Calculated properties

Q: What does PBEsol ΔSCF on r²SCAN+rVV10 geometries give for a C atom (in C7H18NSi, which has no bond to the surface; bonded to 2 H and 2 C; one of 2 alike) of reacted trimethyl(pyrrolidino)silane (turned into C7H18NSi (with H from the slab, with no bond to the surface)) on TiN(111), with a full layer of O in the places of the next N, and H on one O in three (coverage 1.08 per nm²) (remark: not checked against measurements; an idealized termination; other products may be lower; the hole is probably overscreened in this small cell; a charge-transfer final state, so the main line may lie higher)?
A: The core-level C 1s binding-energy shift (relative to C bonded to 2 H and 2 C in gaseous SiMe3(NC4H8), after adding the adsorbate-free surface's work function) is -0.42 eV.

Task: estimate the r²SCAN ΔSCF on r²SCAN+rVV10 geometries result for a C atom (bonded to H and 2 C; one of 3 alike) of intact adsorbed aniline on unpassivated silicon (100) in the p(2×2) tilted-dimer structure (coverage 0.85 × 10¹⁴ cm⁻²) (remark: not checked against measurements; less sure, as electrons probably drifted into a level that the hole pulls down).
Answer: core-level C 1s binding-energy shift (relative to C bonded to H and 2 C in gaseous aniline, 1.39 and 1.39 Å from its heavy neighbours) -0.50 eV and final-state (screening) part of the C 1s shift (relative to C bonded to H and 2 C in gaseous aniline, 1.39 and 1.39 Å from its heavy neighbours) -1.89 eV

Task: estimate the HSE06 ΔSCF on r²SCAN+rVV10 geometries result for a C atom (in C4H10Al; bonded to 3 H and C; one of 2 alike) of the adsorbed product of the step O-H* + AlEt3 → O-AlEt2* + C2H6 on HfO2 (amorphous, 6.7 surface OH per nm²) (coverage 0.84 × 10¹⁴ cm⁻²) (remark: not checked against measurements; one small patch, and a learned potential made the glass; the product may have lower forms).
Answer: core-level C 1s binding-energy shift (relative to C bonded to 3 H and C in gaseous AlEt3) -1.44 eV

Q: What does r²SCAN ΔSCF on r²SCAN+rVV10 geometries give for a C atom (bonded to 3 H and Pt, and to 2 Mo of the surface) of intact adsorbed Pt(MeCp)Me3 on pristine Mo(110) (coverage 0.89 × 10¹⁴ cm⁻²) (remark: not checked against measurements; partly dissociated, with a bond stretched by over 18%)?
A: The core-level C 1s binding-energy shift (relative to C bonded to 3 H and Pt in gaseous Pt(MeCp)Me3, after adding the adsorbate-free surface's work function) is -0.69 eV, the initial-state part of the C 1s shift (relative to C bonded to 3 H and Pt in gaseous Pt(MeCp)Me3, after adding the adsorbate-free surface's work function) is 1.96 eV and the final-state (screening) part of the C 1s shift (relative to C bonded to 3 H and Pt in gaseous Pt(MeCp)Me3, after adding the adsorbate-free surface's work function) is -2.65 eV.